Simulation summary

optB88-vdW//rev-vdW-DF2 predicts that the decomposition step of surface-bound cyclic CCH2CH2CCHCH2CHCH to cyclic CCCH2CH2CCHCH2CH plus adsorbed H on Ir(100) (remark: the same calculation in rev-vdW-DF2 missed its lab check) has an activation barrier relative to the adsorbed reactant of 0.16 eV.